(2×1)-reconstructed Si(100) surface with one Si–OH and one Si–H per dimer, all Si–OH on the same side of the row, surface Si atom (bonded to O and 3 Si; 2.6 Å below the adsorbate-free surface's top heavy atom) beside reacted H2O2 (split into 2 × OH (on Si)), surface concentration Γ = 0.85 nm⁻²
functional: r2SCAN ΔSCF on r2SCAN+rVV10 geometries
remark: other products may be lower
Si 2p3/2 XPS binding energy referred to the vacuum level of the surface before adsorption and calibrated to a single measured peak: 104.47 eV
Si 2p3/2 relative binding energy (substrate line set to zero): 0.90 eV
Si 2p3/2 XPS shift due to initial-state effects, measured from the substrate's own peak: 0.56 eV
screening component of the substrate-referenced silicon 2p3/2 binding-energy shift: 0.34 eV

non-crystalline In–Ga–Zn oxide with [In]:[Ga]:[Zn] = 2:1:3, Zn atom (bonded to 4 O; 2.84 Å from the defect) at interstitial H (charge -1; as H on metal; nearest metals Ga at 1.7 Å, Zn at 2.0 Å, Zn at 2.4 Å, Zn at 2.8 Å and Zn at 3.2 Å)
functional: r2SCAN meta-GGA
remark: not checked against measurements; a learned potential made the glass; usually not the lowest form at this charge; without the cell's charged background, about 0.2 eV higher per unit of positive charge; with the core hole its sign may differ
Zn 1s binding energy shift without final-state effects, relative to the Zn average in the defect-free film: -0.09 eV
initial-state Zn 1s core-level binding energy shift relative to the same atom in the defect-free structure: 0.01 eV

bare C54-TiSi2(001), (1,3-cyclohexadiene)(p-cymene)ruthenium adsorbed, 1.57 nm² cell
functional: r2SCAN+rVV10
remark: the adsorbed molecule has a nearly broken bond; the slab has a lower form
d_min(Ru_molecule–Si_surface): 2.38 Å
d_min(C_molecule–Ti_surface): 2.36 Å
d_min(H_molecule–Ti_surface): 1.98 Å
adsorption-induced elongation of the molecule's longest-stretched Ru-C bond: 79 %
Bader net charge of the adsorbate: -0.95 e

InGaZnO4 in the amorphous phase, O vacancy holding one H (charge 0; as H on metal; the missing O was bonded to 1 In, 1 Ga and 1 Zn; nearest metals Ga at 1.8 Å, In at 2.0 Å, Zn at 2.5 Å, Zn at 2.8 Å and Ga at 3.6 Å)
functional: r2SCAN meta-GGA
remark: not checked against measurements; a learned potential made the glass; it may ionize in a larger cell; this form is never the stable one in HSE06
overall ESR hyperfine broadening from In, Ga and H nuclei (standard deviation σ): 585.3 mT
standard deviation of the full EPR spectrum due to In, Ga and H hyperfine splittings excluding the largest-contributing nucleus: 21.0 mT
spin delocalization (participation ratio, fraction of the ~170-atom cell): 0.031

β-gallia, Cl–Li defect pair (Cl_O–Li_Ga), most stable configuration of each charge state
functional: HSE06 hybrid DFT
remark: the supercell may bias an open shell's anisotropy; not checked against measurements
lowest principal elastic dipole moment at charge +1 and EF = Ev (positive sign: defect expands the lattice): 8.0 eV
elastic dipole tensor, middle principal component, q = +1, EF at VBM, positive if the defect expands the lattice: 12.7 eV
largest principal value of the elastic dipole tensor in charge state +1 with the Fermi level at the VBM (positive for lattice expansion): 14.7 eV

hydrogenated amorphous silicon carbonitride (SiCN:H) with 39% H (modelled as Si36N22C28H54), one Xe atom
functional: PBE0-D3(BJ) on r2SCAN+rVV10 geometries
remark: not checked against measurements; the glass is a bond-switching model
E_sol (most stable site, vs. free gas, < 0 if bound, median of 5 cells): -0.30 eV

added In atom in a-SiOCN (11% H), for q = +1, averaged over cells with only the lowest-energy site of each counted
functional: r2SCAN meta-GGA
remark: the glass is a bond-switching model
QTAIM charge of In: 0.91 e
total spin moment M_tot: 0 μ_B

Mo3Al (space group Pm-3n), 0.2 at.% excess Al
functional: RPBE + dilute-defect thermodynamics
remark: the same calculation in r2SCAN missed its lab check on diffusion in compounds
effective diffusion activation energy at 300 °C, Al-site vacancy mechanism, E_f + Em: 7.60 eV
effective diffusion activation energy at 300 °C, Mo-site vacancy mechanism, E_f + Em: 4.07 eV
apparent diffusion activation energy at 300 °C, Al antisite–vacancy complex mechanism, formation plus migration: 5.08 eV
apparent diffusion activation energy at 300 °C, Mo antisite–vacancy complex mechanism, formation plus migration: 9.78 eV
apparent activation energy for interstitial-mediated diffusion at 300 °C, Al interstitial, formation plus migration: 5.89 eV
apparent activation energy for interstitial-mediated diffusion at 300 °C, Mo interstitial, formation plus migration: 7.76 eV

the aqueous cleavage of the Si-O bond of Si(OH)2F-OSi(OH)3 (a cluster model of SiO2) by HF with HCl, 3 further explicit waters, etchant at 1 mol/L, its parts already together, associative path
functional: ωB97M-V/SMD//B3LYP-D4
remark: this method missed its lab check
ΔG(separated reactants → reactant complex) at 25 °C: 14.3 kJ mol⁻¹
activation free energy ΔG‡ from the isolated reactants to TS1 at 25 °C (H transfer with formation of the Si-F bond): 37.4 kJ mol⁻¹
G_rel of the 1st intermediate (adduct, T = 25 °C, referenced to separated reactants): 23.3 kJ mol⁻¹
G(INT2, adduct) − G(separated reactants) at 25 °C: 20.7 kJ mol⁻¹
relative Gibbs energy of TS3 (Si-O scission, 25 °C, separated reactants = 0): 29.8 kJ mol⁻¹
free energy of the product complex with respect to the isolated reactants at 25 °C: 6.5 kJ mol⁻¹

the reactant complex of the gas-phase oxidative addition Ru(C6H6) + HCl → RuH(C6H6)Cl, triplet
functional: ωB97X-D3(BJ)
sum of Hirshfeld charges on the atoms of the first reactant: -0.15 e
spin density summed over the first reactant's atoms: 1.93

the gas-phase dissociative electron attachment e⁻ + GeF → Ge⁻ + F
functional: CCSD(T)//ωB97X-D3(BJ)
remark: not checked against measurements
reaction threshold energy from thermochemistry at 0 K: 3.96 eV

vacuum-separated Hf0.5Zr0.5O2 (-101) slab containing 8 cation layers and constructed from the monoclinic structure (space group P21/c), Hf and Zr on alternating planes, each surface covered with 2 H2O per 35 Å² cell
functional: PBEsol on r2SCAN+rVV10 geometries
remark: not checked against measurements; sensitive to the arrangement of H
absolute vacuum-level difference between the two surfaces: 0.00 eV

O-precovered Ru(0001) (0.25 ML, hcp sites, 2×2), C atom (bonded to 3 H and N; C-N 1.45 Å; one of 2 alike) of intact adsorbed SiMe2(NMe2)2, surface concentration Γ = 0.99 nm⁻²
functional: RPBE ΔSCF on r2SCAN+rVV10 geometries
remark: not checked against measurements; the hole is probably overscreened in this small cell
EB(C 1s) + Φ(adsorbate-free surface) − EB(C 1s, C bonded to 3 H and N in SiMe2(NMe2)2 gas): -0.24 eV

gas-phase reaction SeBr2 + H2O → SeBr(OH) + HBr
functional: transition-state theory on ωB97M-V//PBE0-D3(BJ)
remark: not checked against measurements; the barrier from the reactants' complex may be much higher
log10(k_obs/s⁻¹) under pseudo-first-order conditions, 100 Pa co-reactant, 200 °C: -8.3
log10(k_obs/s⁻¹) under pseudo-first-order conditions, 100 Pa co-reactant, 300 °C: -6.4
log10(k_obs/s⁻¹) under pseudo-first-order conditions, 100 Pa co-reactant, 400 °C: -5.1

Ga-doped m-ZrO2 (P21/c), 6.25 cat% Ga, with 1.56% compensating O vacancies, epitaxially strained to the (001) plane of the polar phase at -1% biaxial strain, in its own lowest-energy orientation, single Zr30Ga2O63 SQS
functional: DFT (PBEsol)
remark: not checked against measurements
smallest pseudocubic lattice constant: 4.991 Å
middle pseudocubic lattice parameter: 5.195 Å
long-axis lattice parameter of the pseudocubic cell: 5.326 Å

the reaction Ta(CO)2* → Ta(CO)* + CO* on Al-terminated Al3Ta(110)
functional: r2SCAN+rVV10//rev-vdW-DF2
remark: the same calculation in rev-vdW-DF2 missed its lab check
activation energy from the adsorbed reactant: 1.53 eV

Br2 adsorbed on bare Ir(111), coverage 0.98 per nm², reacted: split into 2 × Br (on Ir), 1 Br-Br bond opened
functional: rev-vdW-DF2
remark: the same calculation in r2SCAN+rVV10 missed its lab check
ΔE_ads, reactive, from the gas phase (exothermic < 0): -3.47 eV

the gas-phase reaction GaH(NMe2)2 → Ga(NMe2)2 + H
functional: PBE0-D3(BJ)
remark: not checked against measurements
BDE at 298 K: 330.1 kJ mol⁻¹
reaction entropy at 298 K and 1 bar: 120 J/(mol K)

amorphous SiO2 after drying, with 1.4 free OH/nm² and exposed, strained Si centers, F atom (in F3Si; bonded to Si; one of 3 alike) of reacted SiF4 (split into F3Si (on O) and F (on Si)), surface concentration Γ = 0.69 nm⁻²
functional: r2SCAN on r2SCAN+rVV10 geometries
remark: one small patch, and a learned potential made the glass; the surface is metastable, as it has a lower form; other products may be lower
ground-state QTAIM charge of F: -0.83 e
q_Bader(F) with the core hole (hole charge included): -0.01 e
core-hole-induced increase in the adsorbate's Bader electron count (overestimates CT): 0.10
range of initial-state F 1s core-level shifts among like atoms (max − min): 0.23 eV

rhombohedral lithium metaniobate (space group No. 161), Ru replacing Li (Ru_Li)
functional: DD-RSH-CAM
ZPL energy for hole capture by the +2 charge state: 3.25 eV
Franck–Condon shift for hole capture at charge +2: 1.09 eV
average phonon energy for hole capture in charge state +2: 75 meV
lower bound on the Huang–Rhys factor S for hole capture in charge state +2: 14.5
classical barrier ΔEb for non-radiative hole capture in the +2 charge state: 1.07 eV
peak emission energy Eem for hole capture at charge +2 (if radiative): 2.16 eV

gas-phase dissociative ionization e⁻ + ReO(OMe) → ReO + OCH3⁺ (rearranged) + 2 e⁻
functional: B2GP-PLYP-D3(BJ)//ωB97X-D3(BJ)
remark: not checked against measurements; a ground state's spin is unsure; lacks the spin-orbit correction
reaction threshold energy from thermochemistry at 0 K: 11.97 eV

non-crystalline In–Ga–Zn oxide with [In]:[Ga]:[Zn] = 4:1:1, O atom (bonded to 3 In and 1 Zn; 3.44 Å from the defect) at an O vacancy (charge 0; the missing O was bonded to 3 In; nearest metals In at 1.5 Å, In at 1.9 Å, In at 2.9 Å, In at 3.5 Å and In at 3.7 Å)
functional: HSE06 on r2SCAN geometries
remark: such values missed their lab check; a learned potential made the glass; the structure isn't a minimum in HSE06
¹⁷O NMR quadrupolar coupling parameter C_Q: 1.74 MHz

wurtzite GaN (space group P63mc), interstitial Ir, in its lowest form at each charge
functional: DD-r2SCAN
remark: not checked against measurements
relaxation volume (charge state +3, electron reservoir at the VBM): 16.1 Å3
relaxation volume in charge state +3 with the Fermi level at the conduction band minimum: 34.2 Å3
linear strain dependence of the formation energy under in-plane biaxial tension on (001), defect charge +3, Fermi level pinned at the valence band edge: -487 meV/%
slope of defect formation energy vs. tensile strain, uniaxial stress along [100], charge +3, Fermi level at the valence band edge: -164 meV/%

gas-phase DEA channel LaI2(OH) + e⁻ → LaI2 + OH⁻
functional: PBE0-D3(BJ)//ωB97X-D3(BJ)
remark: not checked against measurements
reaction threshold energy from thermochemistry at 0 K: 3.79 eV

non-crystalline RuO2 skin on Ru(0001) carrying 3.8 OH groups per nm² (native oxide of ruthenium, modelled), reaction O-H* + Hf(NMe2)4 → O-Hf(NMe2)3* + HNMe2 (Hf(NMe2)4 = tetrakis(dimethylamido)hafnium) at a full inhibitor layer of acetic acid (bound by AcOH + OH* → C2H3O2* + H2O; 3.8 per nm²), less one molecule per cell,, lateral cell area 1.57 nm², under 10 Pa of gas
functional: transition-state theory on optB88-vdW//r2SCAN+rVV10
remark: not checked against measurements; from a constrained structure, not a true saddle; its electronic state is in doubt; one patch of a glass that a learned potential made; other bonds change too; the reference layer relaxed to a lower form; with estimated vibrations
log10 of the rate constant of the reverse reaction in s⁻¹ at 250 °C: 12.5
log10 of the reactive sticking probability at 250 °C: 0.0

porous OSG low-k dielectric (SiCOH) with Si:CH3 = 3:2 (represented by Si27C18O45H54), one Kr atom, lowest-energy interstitial site of one cell, centre 3.13 Å from the nearest pristine host atom, shortest contact with the host Kr···H 3.15 Å
functional: PBE0-D3(BJ) on r2SCAN+rVV10 geometries
remark: not checked against measurements; the glass is a bond-switching model
gas insertion energy E_ins (w.r.t. the free gas, negative for binding): -0.21 eV

electron-induced dipolar dissociation of gaseous GaOCl into Cl⁻ and GaO⁺
functional: PBE0-D3(BJ)//ωB97X-D3(BJ)
remark: not checked against measurements
reaction threshold energy from thermochemistry at 0 K: 9.89 eV

Ga on In's site near the interface of amorphous Al2O3 on bixbyite In2O3(001), 3.7 Å into the bixbyite In2O3 from interface 1
functional: TASK
remark: one site in one model; shallow levels aren't counted
equilibrium charge state at any Fermi energy within the band gap of bixbyite-phase In2O3: 0.00 e

amorphous In-Ga oxide (In:Ga = 1:1), Ga atom (bonded to 4 O; 2.55 Å from the defect) at an O vacancy (charge +2; the missing O was bonded to 1 In and 3 Ga; nearest metals In at 2.0 Å, Ga at 2.3 Å, Ga at 2.5 Å, Ga at 2.6 Å and Ga at 2.9 Å)
functional: LAK on r2SCAN geometries
remark: such values missed their lab check; a learned potential made the glass; the sign means little, as η is near 1
⁷¹Ga QCC (C_Q): -7.9 MHz

PtCl2(CO)2 adsorbed at the (011) face of PtSi with Si termination (axis convention b < a < c)
functional: rev-vdW-DF2
remark: a pose with a barely broken bond is lower; some starts fell apart, so it may be short-lived
maximum Pt–Cl bond distance in the adsorbate: 2.65 Å

amorphous In-Ga-Zn oxide (In:Ga:Zn = 3:1:1), O atom (bonded to 2 In and 1 Ga; to 3 In and 1 Ga without the defect; 2.99 Å from the defect) at interstitial H (charge -1; as a hydroxyl; nearest metals Ga at 2.3 Å, In at 2.5 Å, In at 2.5 Å, In at 2.8 Å and Ga at 2.9 Å)
functional: r2SCAN meta-GGA
remark: such values missed their lab check; a learned potential made the glass; it may ionize in a larger cell; metals trap two of the electrons, and in HSE06 such forms are almost never as stable as charge +1; includes a lasting rearrangement of the glass
¹⁷O NMR quadrupolar coupling parameter C_Q: 3.95 MHz
η (EFG): 0.27

macedonite (lead titanium oxide), Zr replacing Pb (Zr_Pb)
functional: DD-RSH-CAM
ZPL energy for hole capture by the +1 charge state: 2.73 eV
Franck–Condon shift for hole capture at charge +1: 1.07 eV
average phonon energy for hole capture in charge state +1: 80 meV
lower bound on the Huang–Rhys factor S for hole capture in charge state +1: 13.3
classical barrier ΔEb for non-radiative hole capture in the +1 charge state: 0.65 eV
peak emission energy Eem for hole capture at charge +1 (if radiative): 1.66 eV